According to r²SCAN, YRhIn5 (P4/mmm) has a width of hyperbolic range of 0.00 eV and a mean interband ε2 from 800 to 2500 nm of 29.